Task: estimate the r2SCAN molecular dynamics result for one impact of a neutral 25 eV Br atom on fluorinated ($\bar{1}$11) facet of m-HfO$_2$ carrying 18.3 F per nm² (normal-incidence trajectory, lateral offset 1.14 Å from F (1.0 Å above top) and 1.30 Å from Hf (0.5 Å below top), T = 0 K) (remark: not checked against measurements; one trajectory, not a mean).
Answer: E$_{kin}$(reflected Br) 1.57 eV, kinetic energy of reflected bromine normalised to its impact energy (E/E$_0$) 6.3 %, angle of emergence of the backscattered Br from the normal 8 ° and deflection angle of the reflected Br from its incoming direction 172 °